## NaMg₂NiH₅ in I4/mcm, No. 140
r2SCAN results
computed band gap: 0.41 eV

## CrFeB8 in P21/c
PBE results
computed band gap: 0.00 eV

## NaNiO₂ in P2/c, No. 13
r²SCAN+U results
computed band gap: 0.96 eV

## FeOF in P31m, No. 157
HSE06 results
computed band gap: 3.40 eV

## MgNi₅O₆ in C2/m, No. 12
r²SCAN+U results
computed band gap: 3.50 eV

## KAlTiO4 in I-4
HSE06 results
computed band gap: 6.20 eV

## CsNaSn₂ in C2/c, No. 15
r2SCAN results
computed band gap: 1.01 eV

## Tl₄CdF₆ in R3̄, No. 148
HSEsol results
computed band gap: 4.18 eV

## PuFeH₈ in Fm3̄m, No. 225
r2SCAN results
computed band gap: 0.00 eV

## NiS₃ in P1, No. 1
PBE results
computed band gap: 0.57 eV

## AlAsO4 in I41md
HSE06 results
computed band gap: 2.90 eV

## GdB₄ in P4/mbm, No. 127
r2SCAN results
computed band gap: 0.00 eV

## Rb₂AgVSe₄ in Fddd, No. 70
HSE06 results
computed band gap: 1.55 eV

## TlLaO₂ in R3̄m, No. 166
HSE06 results
computed band gap: 2.47 eV

## VRhSb in F4̄3m, No. 216
r2SCAN results
computed band gap: 0.00 eV

## DyScS3 in R32
HSE06 results
remark: 4f levels left out
computed band gap: 2.87 eV